## beta-iron monoboride in Pnma, no. 62, -1.5% (001) biaxial strain
PBE results
remark: doubtful
energy relative to the unstrained structure: 6.134 meV per atom